Computed values

rigid-ion Morse (force field) gives TiGeO4 (P-421m) a volume of 9.9 Å3/atom.